Task: estimate the scalar-relativistic PBE0 result for a neutral Ru atom interacting with a neutral Cd atom in vacuum (lowest-energy state found, with respect to the isolated atoms) (remark: not checked against measurements).
Answer: interaction energy (1.4 Å apart) 41.73 eV, interaction energy (1.5 Å apart) 27.81 eV, interaction energy (1.6 Å apart) 18.70 eV, interaction energy (1.8 Å apart) 7.673 eV, interaction energy (2 Å apart) 2.835 eV and interaction energy (2.2 Å apart) 0.851 eV

Q: What does HSE give for interstitial Cr (Cr_i) in α-trisilicon tetranitride (P31c, trigonal) (remark: a lower state may be missing; this method missed its lab check on levels)?
A: The zero phonon line (electron capture at charge +2) is 4.11 eV, the relaxation energy (electron capture at charge +2) is 1.08 eV, the mean phonon energy (electron capture at charge +2) is 67 meV, the lower bound on the Huang Rhys factor (electron capture at charge +2) is 16.2, the classical barrier to nonradiative capture (electron capture at charge +2) is 2.11 eV and the emission peak if radiative (electron capture at charge +2) is 3.02 eV.

Q: What does ωB97M-V//ωB97X-D3(BJ) give for the gas-phase dissociation Si(vinyl)F3⁺ → SiF3⁺ + C2H3 (remark: not checked against measurements)?
A: The dissociation energy at 0 K is 3.14 eV.

Q: What does binary-encounter-Bethe (BEB) theory on Hartree-Fock orbitals with an ωB97M-V threshold give for gaseous MoO2(NH2) (name: amidodioxomolybdenum) (remark: not checked against measurements; Hartree-Fock's electronic state may differ from DFT's)?
A: The total electron-impact ionization cross section at 10 eV is 0.0771 Å², the total electron-impact ionization cross section at 12 eV is 0.243 Å², the total electron-impact ionization cross section at 15 eV is 0.844 Å², the total electron-impact ionization cross section at 20 eV is 2.56 Å², the total electron-impact ionization cross section at 30 eV is 5.32 Å² and the total electron-impact ionization cross section at 50 eV is 7.88 Å².

Q: What does r²SCAN give for the N-Y pair (N_O–Y_Hf) in monoclinic hafnium(IV) oxide (P21/c, monoclinic) (defect charge +4, O site with CN = 3, C1 point symmetry)?
A: The mean distance from N to 2 O neighbours (for the defect's N) is 1.268 Å and the net spin moment is 0 μB.

Task: estimate the RPBE//r²SCAN+rVV10 result for the reaction MoO2Cl2 → MoO2Cl* + Cl* (dissociative adsorption) on bare Ir(111) (1.02 nm² cell) (remark: r2SCAN+rVV10 missed its lab check on barriers; a higher saddle may lie on the way; the saddle covers only a later part of the step).
Answer: activation barrier (from the start of the path) 0.01 eV, transition-state energy (relative to the separated reactants) -0.25 eV and reverse barrier 0.09 eV

Q: What does r²SCAN ΔSCF on r²SCAN+rVV10 geometries give for a surface Si atom (bonded to 3 Co, and to N of the adsorbate; 0.1 Å above the adsorbate-free surface's top heavy atom) beside intact adsorbed ZrCp(NMe2)3 on bare CoSi2(111), ending in a Si-Co-Si trilayer (coverage 0.91 per nm²) (remark: its lab check passed, but had no case like this)?
A: The core-level Si 2p3/2 binding energy (from the Fermi level, calibrated to one measured line) is 99.36 eV, the core-level Si 2p3/2 binding-energy shift (relative to the substrate's own line) is -0.03 eV, the initial-state part of the Si 2p3/2 shift (relative to the substrate's own line) is -0.03 eV and the final-state (screening) part of the Si 2p3/2 shift (relative to the substrate's own line) is 0.00 eV.

Task: estimate the unimolecular rate theory on PBE0-D3(BJ) result for gaseous Al(C2H5)2F (10 Pa in 100 Pa N2) (remark: the same calculation in ωB97M-V missed its lab check on main-group rates).
Answer: log10 of the total one-step unimolecular decomposition rate in s⁻¹ (100 °C) -7.1, log10 of the total one-step unimolecular decomposition rate in s⁻¹ (200 °C) -2.9, log10 of the total one-step unimolecular decomposition rate in s⁻¹ (300 °C) -0.1, log10 of the total one-step unimolecular decomposition rate in s⁻¹ (400 °C) 1.8 and temperature at which the total one-step unimolecular decomposition rate reaches 0.01 s⁻¹ 230 °C

Q: What does HSE give for an H atom in an interstitial position near the boundary between orthorhombic Hf0.5Zr0.5O2(100) and amorphous SiO2 (1.4 Å from interface 2 in a-SiO2, bonded to 1 O for q = +1 and to 1 Hf + 1 Zr for q = -1) (remark: one site in one model; its depth differs with its charge; this method missed its lab check)?
A: The transition level above valence band of orthorhombic Hf0.5Zr0.5O2 (+1/-1) is 4.66 eV, the transition level below conduction band of orthorhombic Hf0.5Zr0.5O2 (+1/-1) is 0.90 eV, the transition level above valence band of amorphous SiO2 (+1/-1) is 5.15 eV and the transition level below conduction band of amorphous SiO2 (+1/-1) is 2.32 eV.

Q: What does r²SCAN-D4//ωB97X-D3(BJ) give for the gas-phase dissociation Ta(NtBu)H2 → TaH2 + NtBu (remark: not checked against measurements; a ground state's spin is unsure)?
A: The bond dissociation energy at 0 K is 6.28 eV.

Q: What does harmonic transition-state theory on optB88-vdW//rev-vdW-DF2 give for the reaction CH3C(CH)CH2* → CH3CCH* + CH2* on Cu(111) (remark: the same calculation in rev-vdW-DF2 missed its lab check on barriers)?
A: The log10 of the forward rate constant in s⁻¹ (200 °C) is -2.5, the log10 of the forward rate constant in s⁻¹ (300 °C) is 0.2, the log10 of the forward rate constant in s⁻¹ (400 °C) is 2.2 and the log10 of the backward rate constant in s⁻¹ (300 °C, per site at unit coverages) is 8.0.

Q: What does scalar-relativistic r²SCAN give for a neutral B atom interacting with a neutral Te atom in vacuum (screened-to-unscreened ratio of the internuclear potential, for the lowest state found) (remark: not checked against measurements)?
A: The screening function (1.6 Å apart) is -0.000621 and the screening function (1.8 Å apart) is -0.00185.

Q: What does PBE0-D3(BJ)//ωB97X-D3(BJ) give for the gas-phase dissociative electron attachment e⁻ + SiH2(NMe2) → SiH2⁻ + NMe2 (remark: not checked against measurements)?
A: The thermochemical threshold energy at 0 K is 1.83 eV.

Q: What does RPBE//rev-vdW-DF2 give for the reaction CH2CH* → C2H2* + H* on Co/Si-terminated CoSi(100) (remark: not checked against measurements)?
A: The reaction energy (each species adsorbed separately) is 0.97 eV.

Task: estimate the rev-vdW-DF2 result for MoOF4 adsorbed on Mo(110) with an B precoverage of 23.2 nm⁻² (supercell area of 1.12 nm²).
Answer: longest Mo-F bond length within the adsorbate 1.87 Å and Mo-O bond length within the adsorbate 1.67 Å

Task: estimate the RPBE on rescaled r²SCAN geometries result for a freestanding 0.67 nm thick membrane with (111) surface orientation, made of Nb (columbium) (Im-3m, cubic) (number of atomic layers: 7, T: 300 K, transport axis: [10-1]) (remark: not checked against measurements; functionals differ widely on its moments).
Answer: ballistic conductance per width (Fermi level shifted by -0.2 eV) 6.82 G₀/nm, ballistic conductance per width (Fermi level shifted by -0.1 eV) 5.52 G₀/nm, ballistic conductance per width (Fermi level shifted by +0.1 eV) 6.05 G₀/nm and ballistic conductance per width (Fermi level shifted by +0.2 eV) 6.43 G₀/nm

Q: What does r²SCAN+rVV10 give for polar orthorhombic (Pca21) HfO2 with Nd on 6.25% of the cation sites and compensating vacancies on 1.56% of the O sites ((111) film at +2% biaxial strain, one quasi-random Hf30Nd2O63 cell, single domain, axis 1 the long one and 3 along the polarization as counted from fluorite) (remark: not checked against measurements)?
A: The piezoelectric constant e33 is -1.63 C/m², the piezoelectric constant e31 is -2.77 C/m², the piezoelectric constant e32 is -2.01 C/m², the piezoelectric constant e15 is -0.45 C/m² and the piezoelectric constant e24 is 0.60 C/m².

Q: What does HSE06 on r²SCAN geometries give for an O atom (neighbours Ga at 1.86 Å (which has 4 O), Ga at 1.89 Å (3 O), Ga at 1.90 Å (5 O); 2.91 Å from the defect) at an O vacancy holding one H (charge 0; as H on metal; the missing O was bonded to 3 Ga; nearest metals Ga at 1.7 Å, Ga at 1.8 Å, Ga at 1.9 Å, Ga at 3.3 Å and Ga at 3.3 Å) in amorphous Ga2O3 (remark: not checked against measurements; a learned potential made the glass; this form is never the stable one in HSE06)?
A: The isotropic ¹⁷O hyperfine coupling is -51.1 MHz, the principal ¹⁷O hyperfine value (smallest in size) is -42.1 MHz, the principal ¹⁷O hyperfine value (middle in size) is -42.6 MHz and the principal ¹⁷O hyperfine value (largest in size) is -68.6 MHz.

Q: What does r²SCAN-D4//ωB97X-D3(BJ) give for the gas-phase dissociative electron attachment e⁻ + SnMe(NMe2)3 → Sn(NMe2)3⁻ + CH3 (remark: not checked against measurements)?
A: The thermochemical threshold energy at 0 K is 0.12 eV.

Q: What does r²SCAN give for the intrinsic SF on (111) in Rh (elemental rhodium) (Fm-3m, cubic) (ε⊥ = −3% (tension positive), energies as enthalpies at the resulting constant normal stress) (remark: not checked against measurements)?
A: The fault energy is 239 mJ/m².

Q: What does PBEsol + Kubo-Greenwood give for vacancies created by randomly removing Zr atoms in ZrN (zirconium(III) nitride) (Fm-3m, cubic) (c = 2.9/100 per lattice site, or 6% relative to Zr sites only, static ions, directional average) (remark: not checked against measurements)?
A: The residual resistivity is 17.7 μΩ cm and the residual resistivity per defect concentration is 6.1 μΩ cm per % of sites.

Q: What does PBEsol + Landauer transport give for substitutional Mn on Ni sites at the Σ3 (111)[1-10] STGB in CsCl-structured NiAl (solute coverage 7.04 atoms/nm²) (remark: the same calculation in r2SCAN missed its lab check on pure metals' clean boundaries; what a magnetic solute adds depends strongly on the functional; may not be converged)?
A: The specific resistance added to the clean boundary's is 0.525 fΩ m², the specific resistance is 1.20 fΩ m², the mean electron reflection probability is 56.6 % and the Landauer conductance per area is 0.4702 ×10¹⁵ S/m².

Task: estimate the TASK result for a Ge dangling bond (backed by two Si and one Ge) near the interface of SiO2 on relaxed Si0.5Ge0.5(001) (0.9 Å into the Si0.5Ge0.5 from interface 1) (remark: one site in one model; the same calculation in HSE06 failed its lab check on Si and SiC).
Answer: effective correlation energy U (charge 0) 0.83 eV

Q: What does LDA give for rock-salt MgO with 2 Ca for Mg in 16 formula units (one quasi-random cell, stress-free, space group Fmmm, pseudocubic axes a ≤ b ≤ c, single domain at 0 K and fixed strain) (remark: the same calculation in r2SCAN+rVV10 missed its lab check; r2SCAN+rVV10 misses the rise in permittivity seen in real (Be,Mg)O films)?
A: The mean static permittivity is 11.3, the static permittivity along a is 11.3, the static permittivity along b is 11.3 and the static permittivity along c is 11.4.